| crystal | space group | method | intensity reflection coefficient at 450 nm [%] | intensity reflection coefficient at 550 nm [%] | intensity reflection coefficient at 633 nm [%] | intensity reflection coefficient at 650 nm [%] |
|---|---|---|---|---|---|---|
| tetragonal Au5Mn | P4/mmm | r2SCAN | 47 | 58 | 78 | 80 |
| BaNi2P4 | Immm | r2SCAN | 38 | 40 | 42 | 42 |
| cubic Cd2PdLi | Fm-3m | r2SCAN | 42 | 84 | 90 | 90 |
| LaNiAuGa2 | P4/nmm | r2SCAN | 47 | 57 | 61 | 61 |
| orthorhombic Pb3Pt2RhLaCa2 | Amm2 | r2SCAN | 48 | 51 | 53 | 53 |
| monoclinic GaZn2Pt8 | C2/m | r2SCAN | 59 | 64 | 65 | 65 |
| orthorhombic Rh2Mg5Y | Immm | r2SCAN | 52 | 64 | 69 | 70 |
| rhombohedral ZnNiCa2 | R3m | r2SCAN+rVV10 | 57 | 63 | 61 | 62 |
| orthorhombic In2PdYb | Cmcm | r2SCAN | 54 | 53 | 54 | 56 |
| Co3Ni | P4/mmm | r2SCAN | 61 | 61 | 66 | 67 |
| tetragonal SnRhSc2 | P4/mmm | r2SCAN | 50 | 51 | 55 | 57 |
| tetragonal Ga2ZnCoLa | P4/mmm | r2SCAN | 50 | 48 | 50 | 51 |
| tetragonal ZnNi7Sb2As2 | I4/mmm | r2SCAN | 57 | 61 | 64 | 66 |
| tetragonal Au4Pt2Ca | I4/mmm | r2SCAN | 47 | 51 | 60 | 61 |
| cubic Al12ZnMg16 | I-43m | r2SCAN | 85 | 86 | 84 | 84 |
| Mg3Ni2Pd | P4/mmm | r2SCAN | 50 | 54 | 62 | 64 |
| Sr2Ni3CuGe4 | P-4m2 | r2SCAN | 37 | 52 | 62 | 63 |
| monoclinic Ni2S | C2/c | r2SCAN | 50 | 55 | 53 | 52 |
| orthorhombic Al2IrLa | Cmcm | r2SCAN | 47 | 51 | 53 | 53 |
| tetragonal Pd3NiLa2Sb4 | P-4m2 | r2SCAN | 45 | 48 | 50 | 50 |
| hexagonal AlLaCa | P63/mmc | r2SCAN | 55 | 57 | 56 | 56 |
| Ti2NiGa | P4/mmm | r2SCAN | 52 | 51 | 50 | 50 |
| orthorhombic Ni3Sc2Si4 | Cmce | r2SCAN | 45 | 48 | 52 | 52 |
| hexagonal Rh3SrB2 | P6/mmm | r2SCAN | 38 | 48 | 52 | 53 |